Measurements on Ca3V2O8 (R3c) find a formation enthalpy of -3782.5 kJ/mol (298 K). tricalcium divanadate (space group #12) was studied in LDA (remark: doubtful: it includes the strain energy of another functional's geometry), where its formation energy per atom equals -3.24 eV per atom. NbTa3C2 (space group C2/m) was studied in PET-OMAD-S (machine-learned potential), where its formation energy per atom equals -0.63 eV per atom. Ta2WMo (space group P4mm) was studied in PBEsol, where its formation energy per atom equals -0.11 eV per atom. zinc metagermanate (space group #72) was studied in r2SCAN, where its formation energy per atom equals -1.73 eV per atom. As measured, SrHfO3 (Pnma) has a formation enthalpy of -426.26 kcal/mol, or -3.6969 eV/atom (298 K). Within MS2, tetragonal perovskite strontium hafnium oxide (remark: doubtful: it includes the strain energy of another functional's geometry) is found to have a formation energy per atom of -3.40 eV per atom. BaSnS$_{3}$ (space group #62) was studied in MACE-MPA-0 (machine-learned potential), where its formation energy per atom equals -1.10 eV per atom. Within rVV10, Sn$_{4}$GeS$_{4}$Se$_{6}$ (space group #8) is found to have a formation energy per atom of -0.32 eV per atom. Within r2SCAN+rVV10, MnPt$_{3}$Cu (space group #63) (remark: not the ground state; doubtful: it includes the strain energy of another functional's geometry) is found to have a formation energy per atom of -0.39 eV per atom. Within PBEsol, Al$_{3}$Ga$_{5}$P$_{4}$As$_{4}$ (space group #2) is found to have a formation energy per atom of -0.12 eV per atom. Within rVV10, PdNb$_{2}$Te$_{4}$Se$_{2}$ (space group #8) is found to have a formation energy per atom of -0.44 eV per atom. SrCa$_{3}$Ge$_{2}$ (space group #26) was studied in HSE06, where its formation energy per atom equals -0.64 eV per atom. Within HSE06, Pd$_{3}$Ni$_{3}$GeSi$_{2}$ (space group #189) (remark: doubtful: it includes the strain energy of another functional's geometry) is found to have a formation energy per atom of -0.65 eV per atom.